Simulation summary

When gaseous MoBr5 (name: molybdenum pentabromide) is calculated with G0W0@ωB97X-D3(BJ)//ωB97X-D3(BJ) (remark: not checked against measurements), the negative of the energy of occupied level 7 relative to vacuum, counted from the highest, degenerate levels grouped is 11.8 eV, the negative of the energy of occupied level 8 relative to vacuum, counted from the highest, degenerate levels grouped is 12.2 eV, the negative of the energy of occupied level 9 relative to vacuum, counted from the highest, degenerate levels grouped is 12.7 eV, the negative of the energy of occupied level 10 relative to vacuum, counted from the highest, degenerate levels grouped is 13.1 eV, the negative of the energy of occupied level 11 relative to vacuum, counted from the highest, degenerate levels grouped is 13.1 eV and the negative of the energy of occupied level 12 relative to vacuum, counted from the highest, degenerate levels grouped is 13.3 eV.